| Crystal | Space group | Case | experiment | Method | Result |
|---|---|---|---|---|---|
| Mn2Co5Si12 | I4/mmm | - | - | DFT-r2SCAN | mass density 5.25 g/cm3; decomposition energy (negative if stable) 42 meV atom⁻¹; cohesion energy 4.88 eV/atom; density of states at the Fermi level 0.33 per eV per atom |
| AcNbO₄ | I4₁/a, No. 88 | - | - | r2SCAN+rVV10 | heat of formation -3.5 eV/atom |
| La2WO6 | P21/c | - | La2WO6 (phase not stated): formation enthalpy = -2807 kJ/mol | r2SCAN+U | heat of formation -3.3 eV/atom |
| lead tetraborate (PbB₄O₇) | Pmn2₁, No. 31 | - | - | DFT-r2SCAN | shear elastic modulus 128 GPa; tensile modulus 303 GPa |
| CuMg₂AlSe₄ | I-42m, No. 121 | - | - | r2SCANh | calculated smallest valence-to-conduction band separation at the same k-point 2.69 eV; calculated fundamental gap including spin–orbit effects 2.66 eV; mass density 3.96 g/cm3; decomposition energy (negative if stable) 17 meV atom⁻¹ |
| Ba2RuTaO6 | Fm-3m | (211) surface | - | DFT-r2SCAN | WF 3.8 eV |
| SnB₂O₄ | Pbcn, No. 60 | - | - | DFT-r2SCAN | mass density 4.20 g/cm3; decomposition energy (negative if stable) 44 meV atom⁻¹; cohesion energy 6.05 eV/atom |
| CdSb32O47 | P1 | - | - | r2SCANh | mean atomic volume 18 Å³ per atom |
| Nd5NSe4 | R-3m | - | - | DFT-r2SCAN | mean atomic volume 24 Å³ per atom |
| CdTe2 | Pa-3 | (210) surface | - | r2SCAN+rVV10 | surface energy γ 0.4 J m⁻² |
| PbMg₂ZrO₆(10-14) slab | R3, No. 146 | - | - | DFT-r2SCAN | surface energy γ 1.1 J m⁻² |
| NbFeOsAl | F-43m | - | - | DFT-r2SCAN | shear elastic modulus 140 GPa; tensile modulus 353 GPa |
| CaCuP | P6₃/mmc, No. 194 | - | - | r2SCANh | calculated smallest valence-to-conduction band separation at the same k-point 1.51 eV; mass density 4.06 g/cm3; decomposition energy (negative if stable) -142 meV atom⁻¹ |
| LaAlN₂ | P3₁21, No. 152 | - | - | r2SCAN+rVV10 | heat of formation -1.6 eV/atom |
| RbPtGa6 | P4/mmm | - | - | DFT-r2SCAN | B_0 62 GPa |
| HgScIO6 | P312 | - | - | r2SCAN+rVV10 | heat of formation -1.3 eV/atom |